First-principles data

At the DFT-r2SCAN level, Ba2AsCl (R-3m) shows a conduction-band effective mass of 0.47 m_e.